Simulation summary

compound & case & method & remark & result \\
\hline
Zr2Ni contact on ZnO(0001) & - & r²SCAN with HSE06 band edges & this method failed its lab check & electron barrier 0.16 eV; hole barrier 2.34 eV \\
hexagonal La(0001)/trigonal HfS2(0001) stack & - & r²SCAN+rVV10 with HSE06 band edges & this method failed a lab check: a barrier's change between two metals on one substrate & electron barrier 0.21 eV; hole barrier 1.63 eV \\
a-Lu0.8Hf0.2O1.6/WS2 monolayer heterojunction & - & r²SCAN with hybrid band edges & a learned potential made the glass; this method failed its lab check & electron barrier 2.719 eV; hole barrier 1.005 eV \\
ZrPt3 on SiGe(110) & - & r²SCAN with HSE06 band edges & this method failed its lab check & electron barrier 0.73 eV; hole barrier 0.31 eV \\
tetragonal V3B2(100)/tetragonal InGaSb2(100) [zincblende (110)] stack & - & r²SCAN+rVV10 with HSE06 band edges & this method failed a lab check: a barrier's change between two metals on one substrate & electron barrier -0.05 eV; hole barrier 0.16 eV \\
ZrNi2Si2 contact on 3C-SiC(110) & - & r²SCAN with HSE06 band edges & this method failed its lab check & electron barrier 0.56 eV; hole barrier 1.66 eV \\
TiB contact on GaSb(001) & - & r²SCAN with HSE06 band edges & this method failed its lab check & electron barrier 0.35 eV; hole barrier 0.19 eV \\
SnO monolayer contacted by Ta2Se & - & r²SCAN+rVV10 with HSE06 band edges & this method failed a lab check: a barrier's change between two contacts, against spectra & electron barrier 1.612 eV; hole barrier 2.376 eV \\
NbRh contact on GaP(001) & - & r²SCAN with HSE06 band edges & this method failed its lab check & electron barrier 1.18 eV; hole barrier 1.05 eV \\
C49 ZrSi2(001)/rhombohedral ZrCl2(0001) stack & - & r²SCAN+rVV10 with HSE06 band edges & this method failed a lab check: a barrier's change between two metals on one substrate & electron barrier 0.94 eV; hole barrier 0.42 eV \\
PdBi2 contact on Si(111) & - & r²SCAN with HSE06 band edges & this method failed its lab check & electron barrier 0.64 eV; hole barrier 0.48 eV \\
Nb(110)/rock salt-type NaF(001) interface & - & r²SCAN+rVV10 with HSE06 band edges & - & electron barrier 2.24 eV \\
LaIr5 on Ge(001) & - & r²SCAN with HSE06 band edges & this method failed its lab check & electron barrier 0.46 eV; hole barrier 0.19 eV \\
Nb3Rh contact on AlGaAs2(110) & - & r²SCAN with HSE06 band edges & this method failed its lab check & electron barrier 0.63 eV; hole barrier 1.10 eV \\
a-Nd0.7Ti0.3O1.65/GaN heterojunction & - & r²SCAN with hybrid band edges & a learned potential made the glass; this method failed a lab check: barrier for electrons; 4f levels left out & electron barrier 1.588 eV \\
monoclinic CuAl(11-2)/orthorhombic InOF(101) stack & - & r²SCAN+rVV10 with HSE06 band edges & this method failed a lab check: a barrier's change between two metals on one substrate & electron barrier -0.09 eV; hole barrier 3.24 eV \\
TiS3 monolayer contacted by Ir(110) & - & r²SCAN+rVV10 with HSE06 band edges & the sheet didn't stay whole; this method failed a lab check: a barrier's change between two contacts, against spectra & electron barrier 0.222 eV; hole barrier 0.893 eV \\
interfacial gallium impurity on germanium lattice sites, NiGe(212) on Ge(001) & 1.55×10¹⁴ atoms/cm² & hybrid DFT (HSE06) & an idealized interface; the same calculation in r2SCAN failed its lab check & electron barrier 0.63 eV; hole barrier 0.11 eV \\
Na contact on GaSb(110) & - & r²SCAN with HSE06 band edges & this method failed a lab check: a barrier's change between two contacts on one III–V crystal; this method failed a lab check: a barrier's change between two nitrides or other such compounds on Si or Ge & electron barrier 0.17 eV; hole barrier 0.37 eV \\
ZrSi2 on AlN(000-1) & - & r²SCAN with HSE06 band edges & this method failed its lab check & electron barrier 2.38 eV; hole barrier 3.22 eV \\
hexagonal Sr(0001)/tetragonal Cu2HgGeS4(110) stack & - & r²SCAN+rVV10 with HSE06 band edges & this method failed a lab check: a barrier's change between two metals on one substrate & electron barrier 0.48 eV; hole barrier 0.60 eV \\
Co(0001)/In2O3(110) (bixbyite type) interface & - & r²SCAN+rVV10 with HSE06 band edges & - & electron barrier -0.26 eV \\
Sb(0001)/scheelite-type CaWO4(001) interface & - & r²SCAN+rVV10 with HSE06 band edges & - & electron barrier 1.22 eV \\
TaNi2 on InP(110) & - & r²SCAN with HSE06 band edges & this method failed its lab check & electron barrier 0.30 eV; hole barrier 1.03 eV \\